DFT results

optB86b-vdW on r2SCAN geometries run on TaC (tantalum carbide) (#225), Ge_Ta (remark: not checked against measurements) finished: solution energy (against bulk Ge and bulk Ta) = 4.56 eV
r2SCAN+rVV10 run on bridged organosilica glass (SiCOH) with 25% CH2 and 75% O bridges (simulated as Si32C16O48H32), one H2 molecule, guest in the most stable position of one cell, its centre 2.77 Å from the nearest atom of the empty glass, nearest guest–host pair H–H at 2.72 Å (remark: not checked against measurements; the glass is a bond-switching model) finished: solution energy (from the free gas, negative if bound) = -0.12 eV, zero-point correction to the solution energy = 0.05 eV
PBEsol on r2SCAN geometries run on an extra Co atom in amorphous HfSiO4, charge +1, Fermi level at mid-gap, mean over cells' lowest sites (remark: not checked against measurements; a learned potential made the glass) finished: solution energy (against bulk Co) = 2.07 eV, solution energy (against a free Co atom) = -3.75 eV
RPBE on r2SCAN geometries run on RuAl (ruthenium aluminide) (#221), Mg_Al (remark: not checked against measurements) finished: solution energy (against bulk Mg and bulk Al) = 1.78 eV
r2SCAN on r2SCAN+rVV10 geometries run on amorphous TiO2 network, one H2O molecule, deepest energy well in a single cell, centered 2.18 Å from the closest atom of the undisturbed matrix, with a closest contact of 1.60 Å between H and O (remark: not checked against measurements; a learned potential made the glass; for the intact gas, which may also react with the glass) finished: solution energy (from the free gas, negative if bound) = -0.29 eV
r2SCAN on r2SCAN+rVV10 geometries run on amorphous Al2O3, one N2 molecule, at one cell's lowest site, centred 2.16 Å from the nearest atom of the undisturbed glass, closest contact N to O 2.36 Å (remark: not checked against measurements; a learned potential made the glass; for the intact gas, which may also react with the glass) finished: solution energy (from the free gas, negative if bound) = 1.25 eV
r2SCAN on r2SCAN+rVV10 geometries run on amorphous Si4O5N2 network, one Xe atom, deepest energy well in a single cell, centered 3.17 Å from the closest atom of the undisturbed matrix, with a closest contact of 3.25 Å between Xe and O (remark: not checked against measurements; a learned potential made the glass) finished: solution energy (from the free gas, negative if bound) = 0.20 eV
RPBE on rescaled r2SCAN geometries run on TiAl3 (titanium trialuminide) (#139), N bound to the Ti vacancy, N coordinated by 4 Al and 1 Ti, vacancy formation energy included, N from NH3 releasing H2, removed Ti referenced to elemental Ti (remark: not checked against measurements) finished: solution energy (without zero-point energy) = 2.75 eV, solution energy (with zero-point energy from r2SCAN) = 2.32 eV